formula	space group	case	functional	remark	result
tetragonal InAlP2	P-4m2	S atom occupying a P lattice site	HSE06	a charge may not be stable; a further charge may be stable; this method missed its lab check	maximum stable charge state, q_max 1 e; lowest stable charge state -1 e
bixbyite In2O3	Ia-3	Ba on In's site, on the 8a site with 6 O neighbours at a mean 2.18 Å	DD-RSH-CAM	a lower state may be missing; a further charge may be stable; this method missed its lab check	maximum stable charge state, q_max 1 e
tetragonal Al2SbAs	P-4m2	Br atom occupying a Sb lattice site, ordered alloy	HSE06	a further charge may be stable	maximum stable charge state, q_max 2 e; lowest stable charge state 0.00 e
cubic Ga3AlP4	P-43m	Pt atom occupying a Ga lattice site, ordered alloy	DD-RSH-CAM	-	maximum stable charge state, q_max 1 e
orthorhombic MgZnO2	Pmc21	interstitial K, ordered alloy	DD-RSH-CAM	a lower state may be missing; this method missed its lab check	maximum stable charge state, q_max 1 e; lowest stable charge state 0.00 e
yttrium aluminum garnet (Y3Al5O12)	-	Sr atom occupying an Y lattice site	DD-RSH-CAM	the carriers may be the host's own; a charge may not be stable; a further charge may be stable; this method missed its lab check	maximum stable charge state, q_max 1 e
trigonal LiNbO3	-	Ir atom occupying a Li lattice site	DD-RSH-CAM	a further charge may be stable; the carriers may be the host's own; a charge may not be stable	maximum stable charge state, q_max 6 e
InAl3As4	P-43m	P on In's site, an ordered alloy	HSE06	-	maximum stable charge state, q_max 2 e; lowest stable charge state -1 e
zinc-blende BP	F-43m	Te on P's site	HSE06	a further charge may be stable; this method missed its lab check	maximum stable charge state, q_max 1 e; lowest stable charge state 0.00 e
tetragonal MgZnSe2	P-4m2	In atom occupying a Zn lattice site, ordered alloy	DD-RSH-CAM	a lower state may be missing; a further charge may be stable; this method missed its lab check	maximum stable charge state, q_max 1 e; lowest stable charge state -1 e
GaAl3P4	P-43m	Cd on Al's site, an ordered alloy	HSE06	not checked against measurements	maximum stable charge state, q_max 0.00 e; lowest stable charge state -1 e
PbZrO3	Pbam	Li on Pb's site, on the 4g site with 4 O neighbours at a mean 2.50 Å	r2SCAN with HSE06 band edges	a further charge may be stable; this method missed its lab check	maximum stable charge state, q_max 1 e; lowest stable charge state -1 e
luzonite Ga3AlAs4	P-43m	Na on Ga's site, an ordered alloy	HSE06	-	maximum stable charge state, q_max 0.00 e; lowest stable charge state -2 e
cubic MgZn3Se4	P-43m	Ni atom occupying a Zn lattice site, ordered alloy	r2SCAN with HSE06 band edges	this method missed its lab check	maximum stable charge state, q_max 1 e; lowest stable charge state -1 e
rhombohedral Bi3SbTe6	R-3m	interstitial N, ordered alloy	r2SCAN+rVV10 with HSE06 band edges	a lower state may be missing; a further charge may be stable; this method missed its lab check	maximum stable charge state, q_max 0.00 e; lowest stable charge state -1 e
zinc-blende ZnSe	-	interstitial Au	r2SCAN with HSE06 band edges	a lower state may be missing; a further charge may be stable	maximum stable charge state, q_max 1 e; lowest stable charge state 0.00 e